Calculated properties

C14H14N12O6Zn (P-1) by r2SCAN+rVV10 -> Zn 3d orbital occupancy per atom 10, centre of gravity of the occupied Zn 3d states with respect to the top of the valence band -3.85 eV, C 2p orbital occupancy per atom 2.5, centre of gravity of the occupied C 2p states with respect to the top of the valence band -5.45 eV, O 2p orbital occupancy per atom 4.9, centre of gravity of the occupied O 2p states with respect to the top of the valence band -3.23 eV
Al2La2Zn15 (R-3m) by DFT-r2SCAN -> Al 3p orbital occupancy per atom 3.2, mean energy of the filled aluminum 3p states measured from the Fermi level -3.98 eV
MgZr2Mn (P4/mmm) by DFT-r2SCAN -> Zr 4d orbital occupancy per atom 3.4, mean energy of the filled zirconium 4d states measured from the Fermi level -1.58 eV, Mn 3d orbital occupancy per atom 5.5, mean energy of the filled manganese 3d states measured from the Fermi level -2.85 eV
Ni2NbSn (P63/mmc) by DFT-r2SCAN -> Ni 3d orbital occupancy per atom 8.9, mean energy of the filled nickel 3d states measured from the Fermi level -2.26 eV, Nb 4d orbital occupancy per atom 4.3, mean energy of the filled niobium 4d states measured from the Fermi level -2.68 eV, Sn 5s orbital occupancy per atom 1.3, mean energy of the filled tin 5s states measured from the Fermi level -8.76 eV
AuFe2I8Rb (C2/m) by r2SCAN+U+rVV10 -> I 5p orbital occupancy per atom 5.4, centre of gravity of the occupied I 5p states with respect to the top of the valence band -2.12 eV
C6H14N8O4 (P21/c) by r2SCAN+rVV10 -> N 2p orbital occupancy per atom 4.0, centre of gravity of the occupied N 2p states with respect to the top of the valence band -6.16 eV
GeO4Po (I41/amd) by DFT-r2SCAN -> O 2p orbital occupancy per atom 5.0, centre of gravity of the occupied O 2p states with respect to the top of the valence band -2.64 eV
Na3O8P2Tl (C2/m) by DFT-r2SCAN -> Tl 6s orbital occupancy per atom 0.7, centre of gravity of the occupied Tl 6s states with respect to the top of the valence band -6.19 eV, Tl 6p orbital occupancy per atom 0.7, centre of gravity of the occupied Tl 6p states with respect to the top of the valence band -4.48 eV, P 3p orbital occupancy per atom 1.1, centre of gravity of the occupied P 3p states with respect to the top of the valence band -4.83 eV